Calculated properties

DFT-PBEsol predicts that Ni2Pd11Sn3 (P4/mmm) has a shear modulus of elasticity of 58 GPa and a tensile modulus of 157 GPa.